{"formula": "TlUH2Cl8", "sg": "P-1", "xc": "r²SCAN+rVV10", "formation energy [eV per atom]": -1.42}
{"formula": "SrMg3Cu8", "sg": "R3m", "xc": "r2SCAN meta-GGA", "formation energy [eV per atom]": -0.06}
{"formula": "Sn2Sb", "sg": "I4/mmm", "xc": "r²SCAN+rVV10", "formation energy [eV per atom]": 0.18}
{"formula": "AM-1 (Na2TiSi4O11·2H2O)", "xc": "r2SCAN meta-GGA", "formation energy [eV per atom]": -2.46}
{"formula": "Tl2HgThBr6", "sg": "R3", "xc": "r²SCAN+rVV10", "formation energy [eV per atom]": -1.28}
{"formula": "Co2Ni2Pt3", "sg": "C2/m", "xc": "r2SCAN meta-GGA", "formation energy [eV per atom]": -0.04}
{"formula": "La3Au4Zn2", "sg": "C2/m", "xc": "r2SCAN meta-GGA", "formation energy [eV per atom]": -0.80}
{"formula": "YNiGa5", "sg": "P4/mmm", "xc": "r2SCAN meta-GGA", "formation energy [eV per atom]": -0.48}
{"formula": "LiNpTi2O8", "sg": "C2/m", "xc": "r2SCAN meta-GGA", "formation energy [eV per atom]": -2.89}
{"formula": "ScZr3Zn8", "sg": "P3m1", "xc": "r2SCAN meta-GGA", "formation energy [eV per atom]": -0.36}
{"formula": "Sr8Y", "sg": "I4/mmm", "xc": "r2SCAN meta-GGA", "formation energy [eV per atom]": 0.09}
{"formula": "DyCo3B2", "sg": "P6/mmm", "xc": "r2SCAN meta-GGA", "formation energy [eV per atom]": -0.43}
{"formula": "Ti6InSb", "sg": "Amm2", "xc": "r2SCAN meta-GGA", "formation energy [eV per atom]": -0.32}
{"formula": "Rb2NpTaS6", "sg": "R-3m", "xc": "r²SCAN+rVV10", "formation energy [eV per atom]": -1.38}
{"formula": "SrRhZnIn", "sg": "R3m", "xc": "r2SCAN meta-GGA", "formation energy [eV per atom]": -0.44}
{"formula": "CoRuRh2", "sg": "Pmmm", "xc": "r2SCAN meta-GGA", "formation energy [eV per atom]": 0.07}